Simulation summary

compound & system & theory & remark & shortest bond length O-Hf [Å] & longest bond length O-Hf [Å] & bond length O-B (to the adsorbate) [Å] \\
\hline
clean m-HfO2(001) & surface O atom (bonded to 2 Hf, and to B of the adsorbate; 0.2 Å above the adsorbate-free surface's top heavy atom) beside reacted B2H6 (split into BH2 (on Hf and O) and BH4 (on Hf)), surface concentration Γ = 0.95 nm⁻² & r2SCAN+rVV10 & the surface is metastable, as it has a lower form; other products may be lower & 2.14 & 2.21 & 1.35 \\